We ran HSE06 on substitutional bromine on the oxygen site in o-HfO2 in Pca21 (on the 4a site with 3 Hf + 1 O neighbours at a mean 2.21 Å) (remark: this charge state isn't settled) and found that its distance between Br and its nearest neighbor Hf in the +1 charge state is 2.43 Å, its Br dopant offset from the lattice site at q = +1 is 0.34 Å, its distance between Br and its nearest neighbor Hf in the -1 charge state is 2.46 Å, its Br dopant offset from the lattice site at q = -1 is 0.32 Å, its distance between Br and its nearest neighbor Hf in the -2 charge state is 2.48 Å and its Br dopant offset from the lattice site at q = -2 is 0.30 Å.